First-principles data

r²SCAN run on Al10Tc2Th(110) slab (Cmcm, orthorhombic) finished: surface energy per unit area = 1.6 J/m2
r²SCAN run on Ho4BS3(201) slab (Cmmm, orthorhombic) finished: surface energy per unit area = 0.9 J/m2
r²SCAN run on Ca2Pd4As3 (I-4m2), (001) surface finished: surface energy per unit area = 0.9 J/m2
r²SCAN run on Cd2Sn2As3P (C2), (201) surface finished: surface energy per unit area = 0.6 J/m2